DFT results

Within HSE06, a Si atom (bonded to 2 O at 1.60 to 1.62 Å, 1 N at 1.72 Å and 1 Si at 2.39 Å; bonded to the added N; 0.6 Å into the Si from the interface) at a regular Si-Si bond with added H and NH2 (charge 0; 0.4 Å into the Si from the interface) in a stack of SiO2 on (001) silicon (model 2) (remark: one small model of the interface) is found to have a ground-state intrinsic atomic orbital (IAO) charge on the silicon atom of 1.37 e. thermal ALD of Ru on Ru(0001) from RuH2(PF3)4, then O3, then H2 (doses: 10 Pa for 2 s then 100 Pa for 10 s then 100 Pa for 10 s, with 5 s purges) was studied in a mean-field microkinetic model on rev-vdW-DF2 (worse than guessing on published processes) (remark: this model missed its lab check; unlimited, CVD-like growth from an endless supply of gas), where its net GPC (Ru, 200 °C) equals 0.19 atoms/nm² and its net GPC (Ru, 300 °C) equals 0.30 atoms/nm². an O vacancy with added H near the interface of amorphous SiO2 on amorphous InGaZnO4 (model 2) (0.4 Å into the amorphous SiO2 from interface 1) was studied in r²SCAN (remark: one site in one model; includes a wider rearrangement of the stack; the passivant doesn't stay bonded at the defect; binding against interstitial H probably comes from the glass's unlike sites, not an attraction; an unsure charge correction; its depth differs with its charge; not checked against measurements), where its E_B, positive when bound, relative to interstitial H 5.0 Å deep in amorphous SiO2, E_F at the centre of the amorphous InGaZnO4 gap equals 1.55 eV. Within harmonic transition-state theory on r2SCAN+rVV10//rev-vdW-DF2, the surface step WO2Cl2* + B* → WO2Cl* + BCl* on the (110) face of tungsten (remark: the same calculation in rev-vdW-DF2 missed its lab check on barriers) is found to have a common logarithm of the rate constant of the back reaction in s⁻¹ per site, at 300 °C and unit coverages of 6.2. Within DD-PBE0 + transition-state theory with r2SCAN prefactors, H_i in a-In-Ga-Zn-O (In:Ga:Zn = 2:2:1) (N = 168 atoms, sample 5) (remark: a learned potential made the glass; the activation energy is too high, to judge by measurements) is found to have a log₁₀(D / cm² s⁻¹) in charge state +1 at 100 °C of -18.6, a log₁₀(D / cm² s⁻¹) in charge state +1 at 200 °C of -14.8, a log₁₀(D / cm² s⁻¹) in charge state +1 at 300 °C of -12.3 and a log₁₀(D / cm² s⁻¹) in charge state +1 at 400 °C of -10.6. a pair of neutral Co and Sn atoms in vacuum (lowest state found, V(r)/(Z_1Z_2e²/4πε_0r)) was studied in scalar-relativistic r2SCAN (remark: not checked against measurements), where its screening function at an interatomic distance of 0.3 Å equals 0.131, its screening function at an interatomic distance of 0.35 Å equals 0.103, its screening function at an interatomic distance of 0.4 Å equals 0.0820, its screening function at an interatomic distance of 0.45 Å equals 0.0666, its screening function at an interatomic distance of 0.5 Å equals 0.0534 and its screening function at an interatomic distance of 0.6 Å equals 0.0339. Within scalar-relativistic LDA, a pair of neutral O and Rb atoms in vacuum (state: lowest found, energy reference: free atoms) (remark: not checked against measurements) is found to have an interaction energy ΔE_int at 0.15 Å of 9834.9 eV, an interaction energy ΔE_int at 0.2 Å of 5717.3 eV, an interaction energy ΔE_int at 0.25 Å of 3678.9 eV, an interaction energy ΔE_int at 0.3 Å of 2433.2 eV, an interaction energy ΔE_int at 0.35 Å of 1658.1 eV and an interaction energy ΔE_int at 0.4 Å of 1165.1 eV. Within transition-state theory on ωB97M-V//r2SCAN+rVV10, the reaction [C6H6N]* + GaMe3 → Me* + [C6H6N]GaMe2 (GaMe3 = trimethylgallium) at a full inhibitor layer of aniline (bound by aniline + OH* → C6H6N* + H2O; 4.5 per nm²) on amorphous Al2O3 with 7.2 OH per nm² (1.11 nm² cell, gas at 10 Pa) (remark: not checked against measurements; from a constrained structure, not a true saddle; one patch of a glass that a learned potential made; the slab has a lower form; with estimated vibrations) is found to have a log10[k(250 °C)/s⁻¹] for the adsorbed precursor state reacting of -14.3. Within r2SCAN+rVV10, one Ru atom on free-standing graphene with a divacancy whose 4 rim atoms each carry one H (where it lands) is found to have a net Bader charge of Ru of 0.40 e, an atomic moment of ruthenium by Hirshfeld analysis of 0.00 μ_B, a N↑ − N↓ of 0 μ_B and a minimum Ru–C distance of 2.06 Å. Within r²SCAN, polar orthorhombic (Pca21) Hf0.5Zr0.5O2 with La on 6.25% of the cation sites and compensating vacancies on 1.56% of the O sites ((001) film at -2% biaxial strain, one quasi-random Hf15Zr15La2O63 cell) (remark: not checked against measurements) is found to have a mean static relative permittivity at constant strain of 23.7, a static relative permittivity ε_r along the film normal at constant strain of 27.7, a one third of the trace of the optical dielectric tensor of 4.85, a clamped static relative permittivity along a (long axis) of 20.2, a static dielectric tensor component ε_22 at constant strain of 23.2 and a clamped static relative permittivity along the polar axis c of 27.7. The etch step CH3F(g) → CH3 (on 3 Co) + F (on 3 Co) (CH3F breaking its C-F bond) on bare Co(0001) (0.84 nm² cell) was studied in r2SCAN+rVV10, where its atomic charge of the reacting Co atom at the transition state from Bader analysis equals 0.13 e, its atomic charge of the reacting C atom at the transition state from Bader analysis equals 0.11 e and its atomic charge of the reacting F atom at the transition state from Bader analysis equals -0.67 e. Within rev-vdW-DF2, the elementary step NH3* → NH2* + H* on N(CH3)2-covered Mo(110) with 4.5 preadsorbed N(CH3)2 per nm² (supercell area of 1.12 nm²) (remark: the barrier may be too high, as the path starts above the reactants' lowest state; the layer rearranges into a higher form than its reference, and a lower one may exist) is found to have a d_TS(N-H), breaking bond of 1.30 Å, an imaginary frequency of the transition state (magnitude, rigid slab) of 1207 cm^-1, a Bader charge on the adsorbate in the transition state (net) of -0.30 e and a change in forward activation energy on including zero-point energy of -0.16 eV. Within r²SCAN, a complex of carbon at the oxygen position and magnesium at the silicon position in quartz (silica) (P3_221, No. 154) (charge 0, C1 symmetry, local vibrational mode: the only one, mainly a stretch of O-C) (remark: its lab check passed, but had no case like this; the ground state's spin is unsure; may lie within the host's longitudinal optical band) is found to have a harmonic wavenumber ν̃ of 1287 cm^-1, a harmonic wavenumber ν̃ with the defect's carbon-12 atom replaced by carbon-13 of 1259 cm^-1 and a harmonic vibrational frequency with ¹⁸O substituted for ¹⁶O at an O site 1.37 Å from the defect C atom of 1265 cm^-1. Within HSE06-D3(BJ)//r2SCAN+rVV10, the reaction Mg* + 2 F* + 2 CH4(g) → Mg vacancy + Mg(CH3)2(g) + 2 HF(g) at a top Mg atom (originally bonded to 5 F) on (110) facet of MgF2 (1.58 nm² supercell) (remark: r2SCAN+rVV10 missed its lab check on which materials etch) is found to have an overall reaction energy, normalised to the number of atoms removed of 9.97 eV. Within r2SCAN+rVV10, a nonpolar o-phase (Pbcn) HfO2 (100) film with 6 layers of metal ions and vacuum on both sides (H2O adsorbed on both surfaces at 1 per 30 Å² each, indexed to lattice parameters 4.9, 5.7 and 5.2 Å) (remark: not checked against measurements; sensitive to the arrangement of H) is found to have an absolute difference in E_vac between the top and bottom surfaces of 0.00 eV and an ionization energy shift with respect to the bare film (referenced to the bulk band edge, average of both faces) of -0.61 eV. Mg adatom on a free-standing 1H-MoSe2 monolayer with two neighbouring V_Se2 column vacancies, top and bottom Se missing in each (adsorbed state, relaxed) was studied in r2SCAN+rVV10, where its net Bader charge of Mg equals 1.52 e, its atomic moment of magnesium by Hirshfeld analysis equals 0.00 μ_B, its N↑ − N↓ equals 0 μ_B, its minimum Mg–Se distance equals 2.56 Å and its minimum Mg–Mo distance equals 2.64 Å. Within PBEsol, the band of the bend of SiH bonded to two Ge (the higher in wavenumber of 2 such; one mode per cell) at the reacting site after the step Cl* + H* → HCl(g) (with both atoms from the first of two neighbouring top atoms that aren't dimerised (SiH-Cl and SiH-H); each site atom also has an outer H) on otherwise H-covered Ge(001)-2×1, with its top layer of Si (2.6 nm² surface cell) (remark: not checked against measurements; the product may have lower forms; rough, from few k-points) is found to have a total in-plane IR intensity per cell (both components added) of 1000 km/mol. a pair of neutral B and Se atoms in vacuum (head-on approach along the lowest potential curve found, at the stated c.m. energy) was studied in scalar-relativistic PBE0 (remark: not checked against measurements), where its minimum approach distance at an energy of 1000 eV equals 0.3524 Å and its minimum approach distance at an energy of 3000 eV equals 0.2111 Å. the TiBr3 + HBr abstraction channel of the gas-phase H + TiBr4 reaction was studied in ωB97M-V//ωB97X-D3(BJ) (remark: this method missed its lab check on activation energies), where its activation enthalpy at 298 K relative to the separated reactants on the doublet surface equals 23.1 kJ mol⁻¹. Within optB88-vdW//rev-vdW-DF2, the dissociation of adsorbed TiI2 into adsorbed TiI and I on Si/Ti-terminated C54 TiSi2(131) (a < b < c setting) (remark: the same calculation in rev-vdW-DF2 missed its lab check) is found to have a transition-state energy relative to the adsorbed reactant of 0.77 eV. Within r²SCAN, a complex of oxygen at the nitrogen position and zirconium at the aluminum position in wurtzite aluminum nitride (charge 0, Cs symmetry, atom: the defect's O, with 3 Al and 1 Zr as neighbours) (remark: the ground state's spin is unsure) is found to have a largest eigenvalue of the on-site force-constant matrix (all other atoms held fixed) of 22.5 eV/Å², an on-site IFC (intermediate axis, other atoms fixed) of 16.5 eV/Å² and an on-site IFC (softest axis, other atoms fixed) of 7.56 eV/Å². the gas-phase dissociation MoO(OMe)2 → MoO(OMe) + OCH3 was studied in B2GP-PLYP-D3(BJ)//ωB97X-D3(BJ) (remark: not checked against measurements; a ground state's spin is unsure), where its BDE at 0 K equals 4.03 eV. Within r2SCAN + a Boltzmann size-effect model, cubic Laves phase Al2Lu (Fd-3m) ((001) top surface, current along [110], single crystal with fully diffuse surfaces) (remark: not checked against measurements; its bulk resistivity comes from a calculation that missed its lab check) is found to have an electrical resistivity at T = 295 K for a square cross-section interconnect line with 5 nm width of 49.0 uOhm cm, an electrical resistivity at T = 295 K for a square cross-section interconnect line with 10 nm width of 34.6 uOhm cm and an electrical resistivity at T = 295 K for a square cross-section interconnect line with 20 nm width of 27.4 uOhm cm. an O interstitial located at the Sigma 9 (221)[1-10] symmetric tilt boundary in NiAl of CsCl type (most favorable segregation site, 1 solute per 0.74 nm²) was studied in r²SCAN, where its solute-to-nearest-Al distance for the O solute equals 1.81 Å, its solute-to-nearest-Ni distance for the O solute equals 2.04 Å and its Voronoi volume of the O solute equals 10.1 Å^3.